Simulation summary

When As2BaCu4 (Cmmm, #65) is calculated with optB86b-vdW, the mean density of states in a window of roughly ±0.2 eV centred on EF is 0.384 states/eV per atom.
When Ag3Pt (Pm-3m, #221) is calculated with rVV10, the mean density of states in a window of roughly ±0.2 eV centred on EF is 0.320 states/eV per atom and the average Fermi velocity is 8.926 10⁵ m/s.
We ran r2SCAN+SOC on BaCaCu2Zn2 (P-3m1, #164) and found that its mean density of states in a window of roughly ±0.2 eV centred on EF is 0.590 states/eV per atom.
We ran AM05+SOC on Ge2PbSn (Pmc2_1, #26) (+0.8% (001) biaxial strain) and found that its mean density of states in a window of roughly ±0.2 eV centred on EF is 0.091 states/eV per atom.
We ran WC on BaCaSr4 (P4/mmm, #123) and found that its mean density of states in a window of roughly ±0.2 eV centred on EF is 1.011 states/eV per atom.
We ran PBEsol on MoPt5 (Cmmm, #65) and found that its mean density of states in a window of roughly ±0.2 eV centred on EF is 1.089 states/eV per atom, its Hill-averaged shear modulus GH is 105.7 GPa, its polycrystalline Young's modulus (Hill) is 282.7 GPa, its ν_VRH is 0.337, its polycrystalline longitudinal elastic wave velocity vl is 4.666 km/s and its speed of sound (shear waves, polycrystal) is 2.313 km/s.
When Pb5Si3 (Amm2, #38) is calculated with WC, the mean density of states in a window of roughly ±0.2 eV centred on EF is 0.448 states/eV per atom.
When LaPt2Zn3 (P6/mmm, #191) is calculated with PBEsol, the mean density of states in a window of roughly ±0.2 eV centred on EF is 0.444 states/eV per atom, the Hill-averaged shear modulus GH is 47.22 GPa, the polycrystalline Young's modulus (Hill) is 126.1 GPa, the elastic stiffness coefficient c11 is 179.0 GPa, the elastic stiffness coefficient c12 is 81.09 GPa and the elastic stiffness coefficient c13 is 105.9 GPa.